Crystal, Symmetry, Functional, Result
Na₂SrV₄O₁₂, P4/nbm, r²SCAN, mh (∥ ab) 11 m_e; hole mass parallel to the c-axis 2.2 m_e
C12H9ClN4Pt, C2/c, r2SCAN+rVV10, hole effective mass mh* at 5° from [001] 18 m_e; mh at 5° to the (100) plane normal 30 m_e